Computed values

When Mg2YN (space group R-3m) is calculated with r2SCAN, the energy of formation is -0.4 eV/atom.
When La4S2TeSeH4 (space group #12) ((001) biaxial strain, ε = +2.4%) is calculated with mBEEF, the volume is 20 Å³/atom.
We ran SevenNet-l3i5 (machine-learned potential) on YMoN3 (space group #63) and found that its bulk modulus is 106 GPa.
When NaRhS2 (space group #164) is calculated with r2SCAN, the lattice constant a is 3.600 Å, the lattice constant c is 6.336 Å, the density is 4.436 g/cm³, the mean distance to the nearest neighbour is 2.516 Å, the shortest distance from S to its first shell of neighbours is 2.401 Å and the longest distance from S to its first shell of neighbours is 2.401 Å.
When Zr2GaSb3 (space group P-4m2) is calculated with PET-MAD-S 1.6 (machine-learned potential), the elastic constant C44 is 49.48 GPa, the Poisson's ratio (Hill average) is 0.245, the longitudinal speed of sound in a polycrystal is 4.492 km/s, the transverse speed of sound in a polycrystal is 2.610 km/s and the elastic Debye temperature is 304.5 K.
We ran MACE-MPA-0 (machine-learned potential) on Zr2TaN3 (space group #71) and found that its energy of formation is -1.5 eV/atom.
When VZn2Al (space group #12) is calculated with AM05, the calculated band gap is 0.0 eV.
When Hf2ZnIn (space group P4/mmm) is calculated with r2SCAN (remark: doubtful: two programs disagree under PBEsol), the resistivity times mean free path, ρλ (along c) is 20.19 10⁻¹⁶ Ω m².
When PbSn4SeTe4 (space group #107) is calculated with LDA, the energy of formation is -0.3 eV/atom.
When orthorhombic InVO4 is calculated with DD-PBE0, the calculated smallest direct gap is 5.577 eV.
We ran MACE-MPA-0 (machine-learned potential) on C15 TiCr2 ((001) biaxial strain, ε = -3%) and found that its lowest optical phonon at the zone centre (negative if imaginary) is 176.8 cm⁻¹.
We ran HSEsol on K2LiP (space group #160) (remark: without LO-TO splitting) and found that its top optical phonon is 302 cm-1.
When CsMg4As3 (space group P4/mmm) is calculated with PBEsol, the hole mass (harmonic mean over directions) is 1.039 m_e, the shear modulus (Hill average) is 19.16 GPa, the Young's modulus (Hill average) is 46.96 GPa, the elastic constant C11 is 78.60 GPa and the elastic constant C12 is 14.21 GPa.
When Ga2Se2Te (space group #109) ((110) biaxial strain, ε = -4.5%) is calculated with EV93, the calculated band gap is 1.9 eV.
When FeSi2 (space group #225) (under biaxial strain of +1% in the (111) plane, other dimensions fixed) is calculated with HSE06 (remark: without LO-TO splitting), the top optical phonon is 316 cm-1.
When Cd4HgSe5 (space group #160) is calculated with PBEsol0+SOC, the calculated smallest direct gap is 1.384 eV.